Computed values

When osmium incorporated on the aluminum sublattice (OsAl) in w-AlN (net magnetization 2 μB (q = -1), 3 μB (q = -2)) is calculated with r2SCAN (remark: such values missed their lab check), the Franck–Condon energy EFC in final charge state -1, from the ground-state geometry of initial charge state -2 is 0.90 eV and the Franck–Condon energy EFC in final charge state -2, from the ground-state geometry of initial charge state -1 is 1.31 eV. When copper incorporated on the lanthanum sublattice (CuLa) in hexagonal La2O3 (charge +2, spin 1, about C1 symmetry, nucleus: Cu with 4 O at 1.84 to 1.88 Å and 2 La at 3.21 to 3.22 Å, part of the defect, 3.66 Å from the atom with the most spin) is calculated with DD-PBE0 on HSE06 geometries (remark: a lower, rearranged state exists), the Voronoi spin population of the atom is -0.002 electrons. When molybdenum in an interstitial position (Mo_i) in Bi3SbTe6 (#166) (ordered alloy) is calculated with HSE06, the minimum Mo–Te interatomic distance in charge state +3 is 2.82 Å, the minimum Mo–Sb interatomic distance in charge state +2 is 2.75 Å, the minimum Mo–Sb interatomic distance in charge state +1 is 2.74 Å and the minimum Mo–Sb interatomic distance in charge state 0 is 2.62 Å. When a Zn atom (bonded to 5 O; 3.73 Å from the defect) at an O vacancy holding one H (charge -1; as H on metal; the missing O was bonded to 1 In, 1 Ga and 2 Zn; nearest metals Zn at 1.5 Å, Ga at 1.7 Å, Zn at 2.0 Å, In at 2.6 Å and Ga at 3.5 Å) in amorphous indium gallium zinc oxide with an atomic ratio of In:Ga:Zn = 1:3:6 is calculated with r2SCAN (remark: not checked against measurements; a learned potential made the glass; metals trap two of the electrons, and in HSE06 such forms are almost never as stable as charge +1; without the cell's charged background, about 0.2 eV higher per unit of positive charge; with the core hole its sign may differ), the ΔEB(Zn 1s, initial state) with respect to the pristine-film Zn average is -0.38 eV and the defect-induced initial-state shift in the Zn 1s binding energy of the same atom is -0.30 eV. We ran rev-vdW-DF2 on the reaction ScCp3* → Sc(cyclo[CCHCHCHCH])Cp2* + H* on Al/Sc-terminated Al3Sc(111) precovered with 15.3 Al per nm² (2.03 nm² cell) (remark: this method missed its lab check on clean surfaces' barriers; the barrier may be too high, as the path starts above the reactants' lowest state; the surface itself rearranges; a lower path, on which other bonds change too, may exist; the barrier may be too low, as DFT didn't follow the whole path) and found that its transition-state energy referenced to the vapor-phase reactant is -0.17 eV and its coverage-induced shift of the transition-state energy from its clean-surface value, both relative to the gas phase is 0.28 eV. We ran HSE06 on the Si_2Ge≡Ge• dangling bond with added Cl, near the SiO2/relaxed Si0.5Ge0.5(001) interface (at a depth of 0.9 Å in the Si0.5Ge0.5 from interface 1) (remark: one site in one model; the site was built around H, so may be tight; a lower structure may be missing; not checked against measurements) and found that its final-minus-initial energy of the passivation reaction, exchanging atoms with molecular Cl2, at EF = Ev + Eg/2 of Si0.5Ge0.5 is -1.88 eV and its passivation reaction energy (negative if exothermic) from HCl, releasing 1/2 H2, Fermi level at mid-gap of Si0.5Ge0.5 is -0.90 eV. When vacancy-assisted rhenium migration in NiAl (#221) (Al-site species + V_Al pair, chemical-potential range cut off by elemental precipitation or spontaneous vacancies, stability against other compounds not imposed) is calculated with optB86b-vdW on r2SCAN geometries (remark: the same calculation in r2SCAN missed its lab check; an upper bound; diffusion in real samples may be far faster), the Ea for diffusion, equilibrium cv, Ni-rich is 2.53 eV and the Ea for diffusion, equilibrium cv, Al-rich is 3.59 eV. We ran ωB97M-V/C-PCM//B3LYP-D4 on the aqueous-phase oxidation of the silicon–germanium bond in SiH3-GeH3 (a model cluster for SiGe) using H2O2 as the oxidant along with NH3 (microsolvated by 3 additional waters, 1 M etchant with its components preassociated, oxidation via a stepwise route) (remark: this method missed its lab check; the change with temperature is unreliable; ωB97M-V's barriers for Ge and SiGe are far above those from measured etch rates) and found that its log10 of the reaction rate per bond in 1/s from the Eyring equation at 80 °C with the preassociated etchant complex at 1 M is -0.9. When CoSi2(211) surface (#225) (CaF2-type, Si site 0.01 Å beneath the outermost atom of a 16.3 Å slab, each surface terminated by Co and Si, cut across a 1.08 Å interplanar gap, relaxed in a 1×1 surface unit cell) is calculated with r2SCAN, the outward displacement from the ideal bulk position is -0.23 Å, the in-plane displacement from the bulk position is 0.49 Å, the Bader charge is 0.28 e and the closest Si-Co contact is 2.276 Å. We ran PBEsol on rescaled r2SCAN geometries on cleavage along the (111) plane of CoAl (#221) (stepped cut, 3.99 × 6.91 Å cell) (remark: not checked against measurements) and found that its relaxed work of separation W_sep for the lowest-energy structure found with r2SCAN (both surfaces combined) is 5.78 J m⁻². When a Si atom (in C4H13N2Si; bonded to H and 2 N, and to Ti of the surface) of the adsorbed product of the step SiH(NMe2)3 → SiH(NMe2)2* + NMe2* on clean (100)-oriented TiN surface (surface concentration Γ = 0.86 nm⁻²) is calculated with r2SCAN ΔSCF on r2SCAN+rVV10 geometries (remark: its lab check passed, but had no case like this; the program warned about the relaxation's electronic state; the product may have lower forms; the hole is probably overscreened in this small cell), the Si 2p3/2 binding energy (referenced to the Fermi level, calibrated to one measured line) is 100.27 eV. When the reaction HI* → H* + I* on Ir(111) precovered with 2.5 Me-amd per nm² (1.61 nm² cell, Me-amd: N,N'-dimethylacetamidinate) is calculated with rev-vdW-DF2 (remark: this method missed its lab check on clean surfaces' barriers; the saddle is mainly another motion than the bond's breaking), the ETS − EIS, with the adsorbed reactant as initial state is 0.25 eV and the reverse barrier height, Eb,rev, from products at infinite separation on the surface is 1.97 eV.